| Compound | Space group | System | Functional | Result |
|---|---|---|---|---|
| ZrOTe | P4/nmm | (001) slab | r2SCAN+rVV10 | ionization potential 5.48 eV |
| MgRhSb | F$\bar{4}$3m | (111) slab | r²SCAN | surface energy 0.98 J/m2 |
| Sb2OSeS | C2/m | - | HSE06+D3 | formation energy -0.62 eV/atom |
| HfTi$_2$C$_3$ | Immm | - | r²SCAN | volume 11.0 Å³/atom |